Simulation summary

Formula	Symmetry	Case	Functional	Calculated smallest direct gap [eV]	experiment
trigonal InGaSe₂	#156	-	RS-DDH	1.415	-
orthorhombic Al₃As₂Sb	#44	-	PBEsol+D3	0.988	-
orthorhombic Pb₄GeTe₅	#71	-	hybrid DFT (HSE06)	0.942	-
rhombohedral FrKF₂	#166	-	CAM-B3LYP	10.18	-
AgAlS2	P3m1	-3% biaxial strain in the (0001) plane	DFT (r2SCAN)	2.064	unstrained AgAlS2 (chalcopyrite, I-42d): band gap = 3.13 eV
KTaAs2	I-42d	-	rSCAN	0.919	-
tetragonal LiHg₂BSe₄	#82	-	PBE0	2.281	-
orthorhombic PbClI	#62	-	hybrid DFT (HSE06)	3.618	-